Computed values

At the r2SCAN+U level, NiAl5O12H6 (Pmc2_1, orthorhombic) (remark: the magnetic order is undecided) shows a magnetic moment per atom of 0.0 μB per atom.

According to r²SCAN, Fe5MnB3 (P4/mbm, tetragonal) has a magnetic moment per atom of 1.6 μB per atom.

According to r2SCAN+U, Ni2BaCl6 (P2_1/m, monoclinic) has a magnetic moment per atom of 0.0 μB per atom.

At the r²SCAN level, MoP2O6 (P2_1/m, monoclinic) shows a magnetic moment per atom of 0.0 μB per atom.

According to r²SCAN, Ru2SrSi (Cmcm, orthorhombic) has a magnetic moment per atom of 0.0 μB per atom.

At the r2SCAN+U level, CuCo2O3 (P3m1) shows a magnetic moment per atom of 0.0 μB per atom.

At the r2SCAN+rVV10 level, In2SiS5 (P6_3/mmc, hexagonal) shows a magnetic moment per atom of 0.0 μB per atom.

According to r²SCAN, Zn4Ta2N (P3, trigonal) has a magnetic moment per atom of 0.0 μB per atom.

At the r²SCAN level, CuBiBaF7 (Pc, monoclinic) (remark: the magnetic order is undecided) shows a magnetic moment per atom of 0.0 μB per atom.

According to r²SCAN, MoTl2O6 (P2/c, monoclinic) has a magnetic moment per atom of 0.0 μB per atom.

At the r2SCAN+U level, Ti2CrO6 (P-42_1m, tetragonal) (remark: the magnetic order is undecided) shows a magnetic moment per atom of 0.2 μB per atom.

According to r2SCAN+rVV10, UAgSmO5 (P-1, triclinic) (remark: 4f moments left out) has a magnetic moment per atom of 0.0 μB per atom.